Ru substituting for Co at the Σ3 (112)[1-10] symmetric tilt grain boundary in fluorite CoSi2, 0.96 solute atoms per nm²
functional: r2SCAN meta-GGA
d_min(Ru-Si): 2.39 Å
Bader charge on the ruthenium solute: -1.22 e
increase in normal expansion over the pure, solute-free grain boundary: 0.03 Å